## AuGaTe2 in I-42d, #122
r2SCAN+rVV10 results
net magnetization: 0.00 μ_B/atom